Simulation summary

With rev-vdW-DF2 on r2SCAN+rVV10 geometries, we obtain for one H2 molecule on free-standing monolayer 1H-MoS2 with one Mo vacancy (remark: r2SCAN+rVV10 missed its lab check on the few such cases measured; one such state, which may not be the lowest) an energy relative to the free gas (dissociated and chemisorbed) of -0.84 eV.